First-principles data

- Mo2Ti2CN (No. 119), (100) facet, 4.2 Å thick layer: PBEsol average nearest-neighbor distance ⟨d_NN⟩ 2.014 Å, film thickness measured between the outermost atomic centers 2.753 Å, min. internuclear distance 1.996 Å
- Hf3CN2 (No. 164), (10-10) facet, 5.5 Å thick layer: LDA average nearest-neighbor distance ⟨d_NN⟩ 2.051 Å, film thickness measured between the outermost atomic centers 4.172 Å, min. internuclear distance 2.003 Å
- Sn5SeTe4 (No. 166), (11-20) facet, 4.4 Å thick layer: PBEsol average nearest-neighbor distance ⟨d_NN⟩ 2.874 Å, film thickness measured between the outermost atomic centers 2.271 Å, min. internuclear distance 2.744 Å
- α-quartz GeO2, (0001) facet, 9.6 Å thick layer: PBE average nearest-neighbor distance ⟨d_NN⟩ 1.757 Å, film thickness measured between the outermost atomic centers 7.150 Å, min. internuclear distance 1.749 Å
- C54 TiGe2 (Fddd), (100) surface, 3.8 Å film: PBE average nearest-neighbor distance ⟨d_NN⟩ 2.541 Å, film thickness measured between the outermost atomic centers 2.444 Å, min. internuclear distance 2.454 Å
- LiAgTa2Te6 (C2/m), (010) surface, 3.7 Å film: PBEsol average nearest-neighbor distance ⟨d_NN⟩ 2.719 Å, film thickness measured between the outermost atomic centers 3.288 Å, min. internuclear distance 2.587 Å
- SnZrS4 (No. 12), 2D slab, N = 2 layers: PBE+D3(BJ) average nearest-neighbor distance ⟨d_NN⟩ 2.555 Å, thickness d from the bottommost to the topmost atom 8.766 Å, mean interlayer d-spacing 5.816 Å
- Ga3N2As (I-4m2), (100) surface, 7.0 Å film: PBE average nearest-neighbor distance ⟨d_NN⟩ 2.022 Å, film thickness measured between the outermost atomic centers 5.875 Å, min. internuclear distance 1.924 Å
- herzenbergite (SnS), (010) facet, 8.0 Å thick layer: PBE average nearest-neighbor distance ⟨d_NN⟩ 2.560 Å, film thickness measured between the outermost atomic centers 5.926 Å, min. internuclear distance 2.519 Å
- wurtzite GaAs, (11-20) facet, 8.1 Å thick layer: r2SCAN average nearest-neighbor distance ⟨d_NN⟩ 2.423 Å, film thickness measured between the outermost atomic centers 6.420 Å, min. internuclear distance 2.403 Å
- 1T-PtTe2, (11-20) facet, 6.1 Å thick layer: PBE average nearest-neighbor distance ⟨d_NN⟩ 2.642 Å, film thickness measured between the outermost atomic centers 3.875 Å, min. internuclear distance 2.613 Å
- Al2Ru4TaTi (No. 166), (11-20) facet, 10.7 Å thick layer: PBEsol average nearest-neighbor distance ⟨d_NN⟩ 2.562 Å, film thickness measured between the outermost atomic centers 8.735 Å, min. internuclear distance 2.508 Å
- Ru2PAs (No. 26), (010) facet, 13.0 Å thick layer: PBE average nearest-neighbor distance ⟨d_NN⟩ 2.293 Å, film thickness measured between the outermost atomic centers 11.68 Å, min. internuclear distance 2.193 Å
- Pt2Si (No. 139), (100) facet, 4.0 Å thick layer: PBE average nearest-neighbor distance ⟨d_NN⟩ 2.432 Å, film thickness measured between the outermost atomic centers 1.983 Å, min. internuclear distance 2.432 Å
- Mn3CrO8 (No. 166), 2D slab, N = 2 layers: PBE+D3(BJ) average nearest-neighbor distance ⟨d_NN⟩ 1.915 Å, thickness d from the bottommost to the topmost atom 6.496 Å, mean interlayer d-spacing 4.575 Å
- AlInCTe (No. 160), (11-20) facet, 3.9 Å thick layer: PBEsol average nearest-neighbor distance ⟨d_NN⟩ 2.123 Å, film thickness measured between the outermost atomic centers 2.536 Å, min. internuclear distance 1.894 Å
- CaCl2 (Fm-3m), (110) surface, 11.7 Å film: PBEsol average nearest-neighbor distance ⟨d_NN⟩ 2.785 Å, film thickness measured between the outermost atomic centers 9.536 Å, min. internuclear distance 2.691 Å
- hexagonal Gd2O3 (No. 164), (0001) facet, 17.3 Å thick layer: LDA average nearest-neighbor distance ⟨d_NN⟩ 2.281 Å, film thickness measured between the outermost atomic centers 15.61 Å, min. internuclear distance 2.213 Å
- ZnMg3Se4 (No. 166), (11-20) facet, 5.7 Å thick layer: PBEsol average nearest-neighbor distance ⟨d_NN⟩ 2.595 Å, film thickness measured between the outermost atomic centers 3.945 Å, min. internuclear distance 2.525 Å
- Sr4Bi2O (I4/mmm), (100) surface, 5.1 Å film: PBE average nearest-neighbor distance ⟨d_NN⟩ 2.840 Å, film thickness measured between the outermost atomic centers 3.370 Å, min. internuclear distance 2.486 Å
- PtRu3 (No. 221), (111) facet, 8.8 Å thick layer: PBEsol average nearest-neighbor distance ⟨d_NN⟩ 2.604 Å, film thickness measured between the outermost atomic centers 6.551 Å, min. internuclear distance 2.586 Å
- Sn2SeTe (No. 166), (11-20) facet, 6.5 Å thick layer: PBEsol average nearest-neighbor distance ⟨d_NN⟩ 2.932 Å, film thickness measured between the outermost atomic centers 4.312 Å, min. internuclear distance 2.868 Å
- TiHf2N3 (No. 71), (001) facet, 14.2 Å thick layer: PBE average nearest-neighbor distance ⟨d_NN⟩ 2.170 Å, film thickness measured between the outermost atomic centers 12.50 Å, min. internuclear distance 2.046 Å
- tetragonal InTe (I4/mcm), (101) surface, 5.5 Å film: PBE average nearest-neighbor distance ⟨d_NN⟩ 2.946 Å, film thickness measured between the outermost atomic centers 3.108 Å, min. internuclear distance 2.844 Å
- NiRuSi4 (No. 123), (101) facet, 6.4 Å thick layer: PBE average nearest-neighbor distance ⟨d_NN⟩ 2.330 Å, film thickness measured between the outermost atomic centers 4.521 Å, min. internuclear distance 2.271 Å
- Cd3S2Se (Imm2), (010) surface, 18.8 Å film: r2SCAN average nearest-neighbor distance ⟨d_NN⟩ 2.537 Å, film thickness measured between the outermost atomic centers 17.22 Å, min. internuclear distance 2.472 Å
- Li2O (Fm-3m), (110) surface, 13.1 Å film: PBE average nearest-neighbor distance ⟨d_NN⟩ 1.971 Å, film thickness measured between the outermost atomic centers 11.40 Å, min. internuclear distance 1.927 Å
- scheelite-type WPbO4 (No. 88), (001) facet, 11.6 Å thick layer: LDA average nearest-neighbor distance ⟨d_NN⟩ 1.906 Å, film thickness measured between the outermost atomic centers 10.40 Å, min. internuclear distance 1.750 Å
- Sc2Ge2S5 (P-3m1), sheet, 1 layer: rev-vdW-DF2 average nearest-neighbor distance ⟨d_NN⟩ 2.598 Å, thickness d from the bottommost to the topmost atom 12.16 Å, a 3.762 Å
- AlGaP2 (No. 31), (100) facet, 3.8 Å thick layer: PBEsol average nearest-neighbor distance ⟨d_NN⟩ 2.290 Å, film thickness measured between the outermost atomic centers 2.310 Å, min. internuclear distance 2.283 Å
- NiCu2 (Immm), (100) surface, 3.7 Å film: PBEsol average nearest-neighbor distance ⟨d_NN⟩ 2.387 Å, film thickness measured between the outermost atomic centers 2.406 Å, min. internuclear distance 2.252 Å
- chalcopyrite InCuSe2, (110) facet, 8.3 Å thick layer: PBE average nearest-neighbor distance ⟨d_NN⟩ 2.442 Å, film thickness measured between the outermost atomic centers 6.713 Å, min. internuclear distance 2.341 Å